* Cu3CaO4 [#65]: DFT-r2SCAN cell parameter a 5.421 Å, length of lattice vector b 10.83 Å, c-axis length 3.271 Å
* Co2Ti3Si3 [#63]: DFT (LDA) mean density of states in a window of roughly ±0.4 eV centred on EF 0.801 states/eV per atom
* InCuSTe(010) surface [#9], 12.4 Å film: WC electron affinity 4.15 eV
* Zn3HgSTe3 [#156], neutral Hg-on-Zn antisite (next to 3 S and 1 Te), 32-atom cell: DFT-HSE06 theoretical widest DOS gap near the Fermi level EF 0.310 eV, theoretical energy separation between the highest filled and lowest empty states 0.310 eV